Simulation summary

- LaScH2I4 (C2/m, no. 12): HSE06+D3 energy of mixing from LaHI2 and ScHI2 in the P63/mmc structure 30.68 meV/atom
- LaSc3H4I8 (Imm2, no. 44): r2SCAN+D3(BJ) energy of mixing from LaHI2 and ScHI2 in the P63/mmc structure 28.51 meV/atom